DFT results

Q: What does DFT-r2SCAN give for a neutral In vacancy (site 3 of 3) in Mg4AgIn5 (space group P4/mmm) (40-atom cell)?
A: The average nearest-neighbor outward relaxation at the defect site is -0.044 Å and the maximum host-atom displacement Δr$_{max}$ is 0.079 Å.